Calculated properties

We ran DFT (LDA) on h-BN-like ZnO with 25% Ca substitution on the cation sublattice, layers constrained to be planar (0 GPa, Zn$_{36}$Ca$_{12}$O$_{48}$ quasirandom supercell, single configuration) (remark: not checked against measurements) and found that its ΔE vs. wurtzite (B4) is 76.2 meV per formula unit.

We ran DFT-r2SCAN on nonpolar layered hexagonal Al$_{0.67}$Sc$_{0.33}$N with its layers held flat and magnesium substituting for 4.17% of the cations and oxygen for 4.17% of the anions (0 GPa, Al$_{30}$Sc$_{16}$Mg$_{2}$N$_{46}$O$_{2}$ quasirandom supercell, single configuration) (remark: not checked against measurements) and found that its ΔE vs. wurtzite (B4) is 73.9 meV per formula unit.

When rock-salt Ga$_{0.75}$Sc$_{0.25}$N doped with 2.08 at.% Gd (cation basis) (0 GPa, Ga$_{35}$Sc$_{12}$GdN$_{48}$ quasirandom supercell, single configuration) is calculated with DFT (LDA) (remark: the same calculation in r2SCAN+rVV10 missed its lab check), the ΔE vs. wurtzite (B4) is 433.6 meV per formula unit.

When sphalerite-type AlN with Mg and Hf occupying 25% and 25% of the cation sublattice, respectively (0 GPa, Al$_{24}$Mg$_{12}$Hf$_{12}$N$_{48}$ quasirandom supercell, single configuration) is calculated with DFT-PBEsol (remark: not checked against measurements), the ΔE vs. wurtzite (B4) is 87.6 meV per formula unit.

When layered hexagonal (held flat) Al0.75Sc0.25N with Hf on 8.33% of the cation sites and C on 8.33% of the anion sites (stress-free, one quasi-random Al32Sc12Hf4C4N44 cell) is calculated with r²SCAN+rVV10 (remark: not checked against measurements), the ΔE vs. wurtzite (B4) is 97.5 meV per formula unit.

We ran HSE06 on r²SCAN+rVV10 geometries on layered hexagonal (held flat) ZnO with Cd on 41.7% of the cation sites (stress-free, one quasi-random Zn28Cd20O48 cell) (remark: not checked against measurements) and found that its ΔE vs. wurtzite (B4) is 103.9 meV per formula unit.

When zincblende AlN with 27.1% Sc cation substitution (0 GPa, Al$_{35}$Sc$_{13}$N$_{48}$ quasirandom supercell, single configuration) is calculated with DFT-PBEsol (remark: not checked against measurements), the ΔE vs. wurtzite (B4) is 92.8 meV per formula unit.

When rock-salt Al$_{0.83}$Sc$_{0.17}$N doped with 2.08 at.% Lu (cation basis) (0 GPa, Al$_{39}$Sc$_{8}$LuN$_{48}$ quasirandom supercell, single configuration) is calculated with DFT (LDA) (remark: the same calculation in r2SCAN+rVV10 missed its lab check), the ΔE vs. wurtzite (B4) is 107.4 meV per formula unit.